ScTi3Mn8 (space group C2/m, No. 12) by DFT-r2SCAN → bulk modulus B 58 GPa
HfZr3W2Re6 (space group Cm) by DFT-r2SCAN → bulk modulus B 258 GPa
Th2SbON (space group P3m1, No. 156) by r2SCAN+rVV10 → bulk modulus B 123 GPa
Sr3GeBr2 (space group Immm) by r2SCAN+rVV10 → bulk modulus B 28 GPa
YRu(BO3)2 (space group R-3, No. 148) by DFT-r2SCAN → bulk modulus B 179 GPa
RhIrAl2 (space group P4/mmm, No. 123) by DFT-r2SCAN → bulk modulus B 234 GPa
V2Mo2C3 (space group C2/m, No. 12) by DFT-r2SCAN → bulk modulus B 254 GPa
Zr2RuIrB4 (space group Pmn2_1, No. 31) by DFT-r2SCAN → bulk modulus B 248 GPa